1. a-Ta2O5 slab with 4.7 surface OH per nm², reaction Ru(tmm)(CO)3 → Ru(tmm)(CO)2* + CO (Ru(tmm)(CO)3 = tricarbonyl(trimethylenemethane)ruthenium) at a full inhibitor layer of aniline (bound by aniline + OH* → C6H6N* + H2O; 3.9 per nm²), cell footprint 1.27 nm²: HSE06-D3(BJ)//r²SCAN+rVV10 (remark: not checked against measurements; from a constrained structure, not a true saddle; one patch of a glass that a learned potential made; the slab has a lower form) transition-state energy relative to the separated reactants 3.62 eV, activation barrier relative to the adsorbed state 4.18 eV, transition-state destabilization by the inhibitor (positive if raised), inhibited minus uninhibited surface at their respective best sites 2.97 eV
2. 3R-MoS2, Al interstitial (Al_i): DD-RSH-CAM (remark: a lower state may be missing; this method missed its lab check) lowest stable charge state q 0.00 e
3. La-doped layered hexagonal Al0.75Sc0.25N (16.7% of cation sites, layers held flat), epitaxially strained to the (0001) plane of the wurtzite phase at -2% biaxial strain, single Al28Sc12La8N48 SQS: r²SCAN+rVV10 V per cation 25.50 Å^3, lattice constant ratio (c/a) 1.644, mean in-plane stress (tensile positive) -10.4 GPa
4. the gas-phase reaction WOCl4 → WCl4 + O: a collision-limit estimate on ωB97M(2)//PBE0-D3(BJ) with Lindemann falloff (remark: not checked against measurements) log10 of the upper limit to the rate constant in s⁻¹ at 300 °C in 100 Pa of N2 -37.5
5. a-InGaO (In:Ga = 1:1), O atom (bonded to 2 In and 1 Ga; 3.33 Å from the defect) at an O vacancy (charge 0; the missing O was bonded to 2 In and 1 Ga; nearest metals Ga at 1.5 Å, In at 1.7 Å, In at 2.7 Å, Ga at 3.1 Å and Ga at 3.2 Å): LAK on r²SCAN geometries (remark: such values missed their lab check; a learned potential made the glass) ¹⁷O quadrupole coupling C_Q (eQV_zz/h) -2.72 MHz
6. GeH3⁻ + TiCl3 fragmentation channel of gas-phase Ti(GeH3)Cl3⁻: ωB97M-V//ωB97X-D3(BJ) (remark: not checked against measurements) E_diss at 0 K 2.76 eV
7. the gas-phase ligand exchange ScBr3 + AlCl3 → ScBr2Cl + AlBrCl2: collision-limit rate theory on r²SCAN-D4//ωB97X-D3(BJ) (remark: not checked against measurements; no saddle was found, and the real rate may be far lower; the pair may be trapped as a complex) upper-bound log₁₀[k_∞(100 °C)/(cm³ molec⁻¹ s⁻¹)] -9.7, upper-bound log₁₀[k_∞(200 °C)/(cm³ molec⁻¹ s⁻¹)] -9.7, upper-bound log₁₀[k_∞(300 °C)/(cm³ molec⁻¹ s⁻¹)] -9.6, upper-bound log₁₀[k_∞(400 °C)/(cm³ molec⁻¹ s⁻¹)] -9.6
8. InGaZnO4 in a low-density amorphous state at 5.24 g/cm³, Ga atom (bonded to 4 O; 3.46 Å from the defect) at an O vacancy holding one H (charge -1; as H on metal; the missing O was bonded to 2 In and 1 Ga; nearest metals In at 1.6 Å, In at 2.0 Å, In at 2.9 Å, In at 3.5 Å and Ga at 3.5 Å): DFT (r2SCAN) (remark: such values missed their lab check; a learned potential made the glass; metals trap two of the electrons, and in HSE06 such forms are almost never as stable as charge +1) ⁷¹Ga quadrupolar coupling constant C_Q 16.1 MHz, EFG asymmetry parameter η 0.61
9. bond scission in a free Ta(OH)2 molecule to form Ta(OH) and OH: r²SCAN-D4//ωB97X-D3(BJ) (remark: not checked against measurements; a ground state's spin is unsure) dissociation energy at 0 K 6.06 eV
10. model SiOCH: methylated a-SiO2, 2.8 Si-CH3 nm⁻², 1.4 OH nm⁻², reaction OH* + Si(nBu)(OH)3 → C4H11O3Si* + H2O (Si(nBu)(OH)3 = butyltrihydroxysilane), surface cell area 1.45 nm², p = 10 Pa: transition-state theory on HSE06-D3(BJ)//r²SCAN+rVV10 (remark: r2SCAN+rVV10 missed its lab check on sticking probabilities; one patch of a glass that a learned potential made; the slab may have a lower form; with estimated vibrations) log10(r_net / s⁻¹) per site at 150 °C, competing reactions neglected -6.9, log10(r_net / s⁻¹) per site at 250 °C, competing reactions neglected -6.2, log10(r_net / s⁻¹) per site at 350 °C, competing reactions neglected -5.7, log10(r_net / s⁻¹) per site at 450 °C, competing reactions neglected -5.3
11. an isolated pair of neutral Co and Ag atoms, lowest electronic state found, classical scattering by the repulsive part of the potential, by centre-of-mass energy: scalar-relativistic MP2 (remark: not checked against measurements; less sure, as one determinant describes the pair poorly) momentum-transfer cross section at 100 eV 4.09 Å², momentum-transfer cross section at 300 eV 2.55 Å², momentum-transfer cross section at 1000 eV 1.40 Å², momentum-transfer cross section at 3000 eV 0.766 Å²
12. gas-phase dissociative ionization e⁻ + Se(NMe2) → Se + NMe2⁺ + 2 e⁻: B2GP-PLYP-D3(BJ)//ωB97X-D3(BJ) (remark: not checked against measurements; a ground state's spin is unsure; the ion is taken intact, though it has a lower isomer) thermochemical threshold E_th(0 K) 11.30 eV
13. 5-fold site on the GaF3(01-12) surface, reaction Ga(py)2* + 3 F* → Ga vacancy + GaF3(py)2(g) (py = pyridine) at a top Ga atom (originally bonded to 5 F), simulation cell with a 2.01 nm² cross-section parallel to the surface: r²SCAN+rVV10 (remark: not checked against measurements; a state may be metastable) E_des(etch product) 4.02 eV
14. Al,Ti-codoped t-Hf0.5Zr0.5O2 (P42/nmc) with 12.5% Al and 6.25% Ti on the cation sublattice and 3.12% of O sites vacant for charge compensation, 0 GPa, Hf13Zr13Al4Ti2O62 quasirandom supercell, single configuration: hybrid DFT (HSE06) (remark: not checked against measurements; the tetragonal cell is distorted, and is tetragonal only on average) theoretical bandgap energy (counting any defect levels) 5.00 eV
15. breaking of the Si-O bond in a cluster model of SiO2, Si(OH)F2-OSiH3, on reaction with H2F3⁻ in the aqueous phase, 3 extra explicit H2O, [etchant] = 1 M, associative alternative to the lowest pathway found: LC-ωPBE-D3(BJ)/SMD//B3LYP-D4 (remark: this method missed its lab check) Gibbs energy of activation at 25 °C taken as the largest increase from the reactants or any preceding minimum 33.1 kJ mol⁻¹
16. gas-phase reaction Ge(OtBu)4 + HF → GeF(OtBu)3 + tBuOH: PBE0-D3(BJ) (remark: not checked against measurements) reaction enthalpy at 298 K -21.1 kJ mol⁻¹, reaction entropy at a temperature of 298 K and a pressure of 1 bar 66 J/(mol K)
17. gaseous RuMeCl, name: chloro(methyl)ruthenium: B2GP-PLYP-D3(BJ)//ωB97X-D3(BJ) (remark: not checked against measurements) VDE of the anion 2.19 eV
18. Na and Ga co-doped wurtzite ZnO (16.7% and 16.7% of cation sites, respectively), stress-free, Zn32Na8Ga8O48 SQS supercell, one configuration, monodomain: DFT (LDA) (remark: not checked against measurements; the gap is narrow, which makes responses unsure) piezoelectric stress coefficient e33 1.20 C/m², piezoelectric stress coefficient e31 -0.58 C/m², piezoelectric stress coefficient e15 -0.47 C/m², substrate-clamped piezoelectric coefficient (e31,f) -1.24 C/m²
19. RuCp2 adsorbed on hydroxylated β-Ga2O3(010), with 5.8 terminal OH and 5.8 bridging OH per nm², coverage 0.73 per nm², intact: ωB97M-V//r²SCAN+rVV10 (remark: not checked against measurements) adsorption energy, defined as E(adsorbate/surface) − E(surface) − E(free adsorbate) -0.95 eV
20. monoclinic HfO2, O-H pair (O_i–H_i), charge 0, spin 1/2, about C1 symmetry, nucleus: Hf with 8 O at 2.04 to 2.30 Å, 2.18 Å from the atom with the most spin: hybrid DFT (HSE06) (remark: this charge is never the stable one) N↑ − N↓ in the atom's Voronoi cell -0.008 electrons, s-orbital spin population in the atom's PAW sphere -0.001 electrons, p-orbital spin population in the atom's PAW sphere -0.001 electrons, d-projected spin magnetization within the atom's PAW sphere -0.007 electrons
21. gaseous AlCl2(OPh), name: dichloro(phenoxo)aluminium: PBE0-D3(BJ)//ωB97X-D3(BJ) (remark: not checked against measurements) vertical ionisation energy (VIE) 8.58 eV, adiabatic ionization energy 8.21 eV, EA_ad 1.39 eV, VDE of the anion 2.83 eV
22. aqueous deprotonation reaction [Zn(C2H4NO2)(H2O)4]⁺ → [Zn(C2H4NO2)(OH)(H2O)3] + H⁺, ligand, in any protonation state: glycinate: ωB97M-V/C-PCM//B3LYP-D4 with no outer waters and a literature proton hydration energy (remark: the same calculation in ωB97M-V/SMD missed its lab check) −log₁₀ K_a (T = 25 °C) 9.2
23. gas-phase reaction AlH2F → AlH2 + F: r²SCAN+rVV10//PBE0-D3(BJ) (remark: not checked against measurements) reaction enthalpy at 298 K 652.8 kJ mol⁻¹
24. adsorbate-free Rh(111), Al atom (bonded to 2 Cl and C, and to 3 Rh of the surface) of intact adsorbed AlMeCl2, at a coverage of 1.01/nm²: PBEsol ΔSCF on r²SCAN+rVV10 geometries (remark: its lab check passed, but had no case like this; its calibration, in a metal, may not carry over) Al 2p3/2 BE (vs. E_F, one-point calibration to experiment) 73.29 eV